Calculated properties

PBE predicts that In2Al2As2SbP (Pm) has an electron effective mass m* of 0.04 m_e.
PBE predicts that trigonal Ta2NbC3 (P-3m1) has a N(E) within ~0.4 eV of EF of 0.320 states/eV per atom.
PBE+D3(BJ) gives a nanosheet of trigonal Ga2TeSe (P-3m1) (1 layer) (remark: doubtful) an electron affinity of 3.81 eV.
SevenNet-0 (machine-learned potential) predicts that Cd3ZnTe3Se (R3m) has a B0 of 35 GPa.
MACE-MPA-0 (machine-learned potential) predicts that a (010)-oriented surface of orthorhombic MoMn (Cmmm) (8.5 Å film) has a surface energy of 2.56 J m⁻².
PBEsol predicts that an As substitutional on C in rhombohedral Si2CGe (R3m) (1 in 7) (remark: doubtful) has a lattice parameter a of 3.517 Å, a c of 17.72 Å and a relative change in volume per atom of 8.142 %.
PBE predicts that the (11-20) surface of Cu2TeSe (P-6m2) (8.1 Å film) has a ⟨dNN⟩ of 2.496 Å, a film thickness measured between the outermost atomic centers of 7.591 Å and a separation of the closest pair of atoms of 2.440 Å.
revTPSS predicts that orthorhombic TaNb2MoAl12 (Pmmm) has a N(E) within ~0.4 eV of EF of 0.257 states/eV per atom.